Calculated properties

We ran HSE06 on AlSrGeH (No. 156) and found that its calculated smallest direct band-gap energy Eg,dir is 1.78 eV and its calculated Eg (with SOC) is 1.17 eV.